DFT results

DFT (r2SCAN) run on orthorhombic LiZnAsO4·H2O (space group Pna21) finished: incompressibility = 36 GPa
r²SCAN+U+rVV10 run on monoclinic Cs3CoCl7 (space group P21/c) finished: elastic stiffness C46 = -0.1 GPa